First-principles data

Formula; System; Method; Remark; Result
bare TiN(100) surface; "WF6 adsorbed on a full inhibitor layer of butanethiol (bound by BuSH → C4H9S* + ½ H2; 5.6 per nm²), 1.78 nm² periodic slab, gas held at 10 Pa"; transition-state theory on optB88-vdW//r2SCAN+rVV10; "not checked against measurements; its electronic state is in doubt; the reference layer relaxed to a lower form; with estimated vibrations"; base-10 logarithm of the equilibrium fractional coverage of the intact adsorbate at 400 °C, without reactions -8.3
W cluster with 3 atoms on Cu(100); most stable structure located, not reacted with the substrate; RPBE; the same calculation in r2SCAN+rVV10 missed its lab check; "island binding energy per atom with respect to well-separated adatoms (> 0 if bound) 2.06 eV; dissociation energy for loss of one atom as an isolated adatom 2.97 eV; energy per atom relative to the bulk metal 2.62 eV; energy released per atom on forming the adsorbed cluster from free gas-phase atoms (positive if exothermic) 5.03 eV"
a-Al2O3 with a surface OH coverage of 7.2 per nm²; "reaction Mo(CO)6 → Mo(CO)5* + CO at a full inhibitor layer of ethanethiol (bound by EtSH + OH* → C2H5S* + H2O; 4.5 per nm²), less one molecule per cell,, 1.11 nm² periodic slab, gas held at 10 Pa"; transition-state theory on HSE06-D3(BJ)//r2SCAN+rVV10; "not checked against measurements; one patch of a glass that a learned potential made; the slab has a lower form; with estimated vibrations"; log10 of the first-order rate constant for reaction of the adsorbed species, in s⁻¹, at 250 °C -0.4
4H-carborundum; substitutional sulfur impurity at the carbon site, 4H polytype, charge 0, on the C site with 4 Si at 1.88 to 1.90 Å, atom: Si with 3 C at 1.85 Å, 1 S at 2.49 Å and 3 Si at 2.51 to 2.53 Å, 2.5 Å from the defect; r2SCAN ΔSCF; "such values missed their lab check; the frozen core may make Si's shifts 10 to 20% too large"; "ΔE_B(Si 2p) relative to the same site in the perfect lattice -1.07 eV; Si 2p binding energy minus its site-averaged value in the defect-free lattice -1.09 eV; initial-state component of the silicon 2p XPS chemical shift, referenced to the same crystallographic site in the defect-free host -0.60 eV; screening contribution to the Si 2p binding-energy shift with respect to the corresponding site in the pristine crystal -0.47 eV"
interstitial H in amorphous In-Ga-Zn oxide (In:Ga:Zn = 2:1:2); 161-atom sample no. 3, Fermi level at the conduction band minimum, against ½H2; r2SCAN meta-GGA; "a learned potential made the glass; not checked against measurements"; "formation energy E^f[X^q] of the lowest-energy site, q = +1 -1.27 eV; E_form at the most stable site (q = -1, hydride only for q = -1) 1.14 eV"
InAs (space group F-43m) doped with 5.6×10²⁰ cm⁻³ C occupying 3.12% of the As sublattice; neutral dopant repeated periodically, cell clamped at the dopant-free r2SCAN+rVV10 lattice, SO coupling ignored; r2SCAN meta-GGA; not checked against measurements; free-hole-to-acceptor ratio p/N_A 1
adlayer of MoCp on Si-terminated hexagonal MoSi2(10-11); lateral cell area: 1.07 nm²; RPBE//rev-vdW-DF2; not checked against measurements; "mean energy of formation per adsorbate from Mo(s), CH4(g) and H2(g) at 0.9 per nm² 5.43 eV; mean energy of formation per adsorbate from Mo(s), CH4(g) and H2(g) at 1.9 per nm² 5.61 eV; mean energy of formation per adsorbate from Mo(s), CH4(g) and H2(g) at 2.8 per nm² 5.81 eV"
a-SiO2 with a surface OH coverage of 4.1 per nm²; "MoOCl4 adsorbed on a full inhibitor layer of trimethoxy(propyl)silane (bound by Si(nPr)(OMe)3 + H* → SiC5H13O2* + CH4O; 2.8 per nm²), less one molecule per cell,, slab cell with a surface area of 1.45 nm²"; transition-state theory on rev-vdW-DF2//r2SCAN+rVV10; "not checked against measurements; one patch of a glass that a learned potential made; the slab has a lower form; with estimated vibrations"; "Arrhenius activation energy of molecular desorption at 400 °C 0.72 eV; log10 of the rate coefficient for molecular desorption in s⁻¹ at 250 °C 9.6; log10 of the rate coefficient for molecular desorption in s⁻¹ at 400 °C 11.2; log10 of the rate coefficient for molecular desorption in s⁻¹ at 550 °C 12.2"
ligand-loss step Al(N(CH3)2)3Cl(ad) → Al(N(CH3)2)2Cl(ad) + N(CH3)2(ad) on the Al/Co-terminated CoAl(110) slab; -; r2SCAN+rVV10//rev-vdW-DF2; "this method puts whole depositions too far uphill; the slab's lower magnetic state isn't used"; ΔE_rxn (species adsorbed separately) -0.52 eV
a free-standing (111) film of 5 cation layers cut from monoclinic (P21/c) Hf0.5Zr0.5O2; Hf and Zr in alternate planes, with 1 NH3 taken up on each face per 49 Å² cell; r2SCAN on r2SCAN+rVV10 geometries; "not checked against measurements; sensitive to the arrangement of H"; abs(E_vac(top face) − E_vac(bottom face)) 0.02 eV
acid–base equilibrium [Ru(NH3)2(H2O)4]²⁺ ⇌ H⁺ + [Ru(NH3)2(OH)(H2O)3]⁺ in aqueous medium; -; PBE0-D3(BJ)/SMD//B3LYP-D4 with no outer waters and a literature proton hydration energy; "the same calculation in ωB97M-V/SMD missed its lab check; the method's mean absolute error on like measurements is 4.1 log units"; negative base-10 logarithm of the acid dissociation constant at 25 °C 12.8
a-In-Zn-O (In:Zn = 2:1) containing an H_i defect; -1 charge, hydroxyl H on an O linked to Zn at 1.98 Å and In at 2.09, 2.52 Å, next O at 1.74 Å from H; r2SCAN meta-GGA; "a learned potential made the glass; this method's wavenumbers just missed their lab check"; "calculated harmonic O-H stretch frequency 3442 1/cm; d_O-H 0.977 Å; net atomic charge of H from Bader analysis 0.60 e"
the reaction Rh(C2H5)Cl2* → RhCl2* + C2H5* on Al/Rh-terminated RhAl(110); -; rev-vdW-DF2; -; "Rh-C bond length in the transition state (breaking bond) 2.33 Å; rigid-slab imaginary frequency at the first-order saddle point, given as a positive number 120 1/cm; net atomic Bader charges summed over the adsorbate in the transition state -1.60 e; ZPE correction to the forward barrier -0.11 eV"
bare Si(100), with buckled dimers (p(2×2)); "O atom (in CO; bonded to C) of reacted Mo(CO)6 (split into C5MoO5 (on Si) and CO (on Si)), coverage 0.85 per nm²"; HSE06 ΔSCF on r2SCAN+rVV10 geometries; "its lab check passed, but had no case like this; other products may be lower; less sure, as electrons probably drifted into a level that the hole pulls down"; O 1s BE (vs. E_vac of the adsorbate-free surface, one-point calibration to experiment) 538.72 eV
δ-dinickel silicide; J ⟂ [100] within the (011) surface plane, single crystal, Fuchs-Sondheimer-type diffuse surfaces with p = 0; r2SCAN + a Boltzmann size-effect model; "not checked against measurements; its bulk resistivity comes from a calculation that missed its lab check"; "film resistivity ρ at t = 5 nm, T = 295 K 32.7 μΩ-cm; film resistivity ρ at t = 10 nm, T = 295 K 26.2 μΩ-cm; film resistivity ρ at t = 20 nm, T = 295 K 22.7 μΩ-cm"
gas-phase dissociative electron attachment e⁻ + Zr(MeCp)2 → Zr(MeCp) + MeCp⁻; -; PBE0-D3(BJ)//ωB97X-D3(BJ); "not checked against measurements; a ground state's spin is unsure"; thermochemical onset at 0 K 3.11 eV